First-principles data

* HfCoNiGa (F-43m): r2SCAN meta-GGA Hf 5d projected DOS at the Fermi level (states/eV per Hf atom) 0.31, Co 3d projected DOS at the Fermi level (states/eV per Co atom) 0.10, Ni 3d projected DOS at the Fermi level (states/eV per Ni atom) 0.20, Ga 4s projected DOS at the Fermi level (states/eV per Ga atom) 0.006, Ga 4p projected DOS at the Fermi level (states/eV per Ga atom) 0.12
* Sr2AuGa3Sn4 (P-4m2): r2SCAN meta-GGA Sr 4d projected DOS at the Fermi level (states/eV per Sr atom) 0.17, Au 5d projected DOS at the Fermi level (states/eV per Au atom) 0.063, Ga 4s projected DOS at the Fermi level (states/eV per Ga atom) 0.058, Ga 4p projected DOS at the Fermi level (states/eV per Ga atom) 0.15, Sn 5s projected DOS at the Fermi level (states/eV per Sn atom) 0.046, Sn 5p projected DOS at the Fermi level (states/eV per Sn atom) 0.29
* MnAu6Zn2 (C2/m): r2SCAN meta-GGA Mn 3d projected DOS at the Fermi level (states/eV per Mn atom) 0.26, Au 5d projected DOS at the Fermi level (states/eV per Au atom) 0.061, Zn 3d projected DOS at the Fermi level (states/eV per Zn atom) 0.005
* D022 TaPd3 (I4/mmm): r2SCAN meta-GGA Ta 5d projected DOS at the Fermi level (states/eV per Ta atom) 0.62, Pd 4d projected DOS at the Fermi level (states/eV per Pd atom) 0.12
* LaNi2Al (Pmmn): r2SCAN meta-GGA La 5d projected DOS at the Fermi level (states/eV per La atom) 0.58, La 4f projected DOS at the Fermi level (states/eV per La atom) 0.075, Ni 3d projected DOS at the Fermi level (states/eV per Ni atom) 0.30, Al 3p projected DOS at the Fermi level (states/eV per Al atom) 0.38
* ScHfZn6 (Amm2): r2SCAN meta-GGA Sc 3d projected DOS at the Fermi level (states/eV per Sc atom) 0.87, Hf 5d projected DOS at the Fermi level (states/eV per Hf atom) 1.00, Zn 3d projected DOS at the Fermi level (states/eV per Zn atom) 0.012
* LaBi2Cu2O4S2 (I4/mmm): r2SCAN+rVV10 La 5d projected DOS at the Fermi level (states/eV per La atom) 0.009, La 4f projected DOS at the Fermi level (states/eV per La atom) 0.002, Bi 6s projected DOS at the Fermi level (states/eV per Bi atom) 0.023, Bi 6p projected DOS at the Fermi level (states/eV per Bi atom) 0.039, Cu 3d projected DOS at the Fermi level (states/eV per Cu atom) 0.83, O 2p projected DOS at the Fermi level (states/eV per O atom) 0.021
* ScHf2Co9 (R-3m): r2SCAN meta-GGA Sc 3d projected DOS at the Fermi level (states/eV per Sc atom) 0.61, Hf 5d projected DOS at the Fermi level (states/eV per Hf atom) 0.54, Co 3d projected DOS at the Fermi level (states/eV per Co atom) 0.99